Computed values

Within rev-vdW-DF2, H-adatom-decorated Ru_W in isolated 1L 2H-WSe₂ (remark: the same atoms are lower as another defect; not checked against measurements) is found to have a pairing energy (positive = bound) for neutral pair from neutral constituents of 1.29 eV.
Within HSE06, Te_S–V_S complex with both defects in the same S plane of free-standing monolayer 2H-MoS₂ (remark: not checked against measurements) is found to have a pairing energy (positive = bound) for neutral pair from neutral constituents of 0.05 eV.